Computed values

formula & symmetry & system & method & result \\
\hline
Ga4SnSb2Te & I-42m & neutral Te vacancy & r²SCAN+rVV10 with the RPA's correction & RPA-corrected tellurium vacancy formation energy 3.69 eV \\
Pt$_3$Nd & Pm$\bar{3}$m, #221 & (210) surface & r²SCAN & E$_{surf}$ 1.5 J/m^2 \\
Al$_3$Fe$_7$ & C2/m, #12 & - & r²SCAN & Wulff shape elongation 1.011; flatness of the Wulff polyhedron 1.01; dominant facet family's share of the equilibrium crystal shape (ECS) area 29 %; area-averaged γ of the equilibrium crystal shape (ECS) 2.14 J/m^2; E$_{form}$ (5 nm NP) 0.035 eV per atom; sphericity of the Wulff shape 0.94 \\
Ba$_3$Sb$_2$O & Pbam, #55 & (120) surface & HSE06, as a correction to r²SCAN+rVV10 & HSE06 depth of the valence band maximum below the vacuum level 3.41 eV; electron affinity χ calculated with HSE06 2.46 eV \\
ilmenite-type manganese metagermanate & - & - & r²SCAN+rVV10 & bulk modulus B$_0$ 192 GPa \\
GaMg$_2$SbN$_4$ & Pmn2$_1$, #31 & - & a calculation of effective masses (r²SCAN on HSE06's structure, without spin-orbit coupling) & mean hole effective mass m$_h$* 1.74 mₑ; effective hole mass m$_h$* along the direction of smallest mass 0.77 mₑ; maximum eigenvalue of the hole effective-mass tensor 8.63 mₑ; hole DOS mass 3.68 mₑ; splitting between the top two valence bands at the VBM 0.03 eV; smallest separation ΔE$_{min}$ to the next band for near-edge hole states 0.02 eV \\
La$_2$CaSe$_4$ & I$\bar{4}$2d, #122 & - & the study of doping limits (r²SCAN+rVV10, against HSE06's band edges) & n-type Fermi-level pinning position below the conduction band edge -0.07 eV; p-type pinning level E$_{pin}$ − E$_{VBM}$ 1.29 eV; larger of the n-type and p-type doping limits 1.29 eV \\
Co$_3$LaSi$_2$ & Imma, #74 & - & r²SCAN & volume 14 Å³/atom \\
WLaBO$_6$ & P2$_1$, #4 & neutral O monovacancy (V$_\text{O}$) & r²SCAN & vacancy-induced change in total magnetic moment 0.00 μ_B \\
Mg3Au6In & P21/m & (10-1) surface & r²SCAN & E$_{surf}$ 0.8 J/m^2 \\
VZr$_4$O$_8$ & C2, #5 & - & r²SCAN+U+rVV10 & bulk modulus B$_0$ 118 GPa \\
CsAs$_3$O$_8$ & C2/c, #15 & - & DD-r²SCANH with spin-orbit coupling & smallest vertical gap relative to the band gap E$_g$, both from DD-r2SCANH 0.00 eV \\
Al$_2$BeSiN$_4$ & I$\bar{4}$2m, #121 & - & the study of doping limits (r²SCAN+rVV10, against HSE06's band edges) & n-type Fermi-level pinning position below the conduction band edge 0.19 eV; p-type pinning level E$_{pin}$ − E$_{VBM}$ 2.45 eV; larger of the n-type and p-type doping limits 2.45 eV \\
Ge6SiO8 & F-43m & - & r²SCAN & bulk modulus B$_0$ 44 GPa \\
CuPdY & Pmma, #51 & (110) surface & r²SCAN & E$_{surf}$ 1.2 J/m^2 \\
SnHf$_3$O$_8$ & P2, #3 & - & HSEsol & computed electronic band gap 5.6 eV \\